DFT results

ωB97M-V/SMD//B3LYP-D4 gives F⁻-assisted hydrolysis of the Si–N bond in the silicon nitride cluster model Si(NH2)3-N(SiH3)2 in aqueous solution (3 further explicit waters, etchant at 1 mol/L, associative path) (remark: this method missed its lab check; ωB97M-V's Si-N barriers are far below those from measured etch rates) a maximum Gibbs energy rise from the reactants or any minimum to a later transition state at 25 °C of 93.2 kJ/mol, a base-10 logarithm of the per-bond Eyring rate in s⁻¹ at 25 °C and an etchant concentration of 1 mol L⁻¹ of -3.5 and a log k2 (Eyring, per bond, k2 in M⁻¹ s⁻¹, 25 °C, infinite dilution) of -3.5.
r²SCAN with HSE06 band edges predicts that In on Ca's site in CaF2 in Fm-3m (in the growth that favours it most, with chemical potentials relative to the elements of 0 eV for In and -5.21 eV for Ca) (remark: not checked against measurements) has an energy of formation for net charge +1 with the electron chemical potential at the VBM of -5.17 eV, an energy of formation for net charge 0 with the electron chemical potential at the VBM of 1.13 eV, an energy of formation for net charge -1 with the electron chemical potential at the VBM of 7.15 eV, an energy of formation for net charge -2 with the electron chemical potential at the VBM of 16.48 eV and a defect formation enthalpy with the Fermi energy at midgap of -0.45 eV.
PBE0-D3(BJ)//ωB97X-D3(BJ) predicts that the gas-phase dissociation MoMe(CO) → Mo(CO) + CH3 (remark: not checked against measurements) has a D_0 of 2.54 eV.
r²SCAN on HSE06 geometries gives H in an interstitial position neighboring a C substitutional on N (H_i–C_N) in sinoite (disilicon dinitride oxide) (charge -1, spin 1/2, about C1 symmetry, nucleus: C with 1 H at 1.76 Å and 3 Si at 1.77 to 1.78 Å, part of the defect, 1.76 Å from the atom with the most spin) (remark: this charge is never the stable one) an integrated spin magnetization in the atom's Voronoi volume of 0.354 electrons.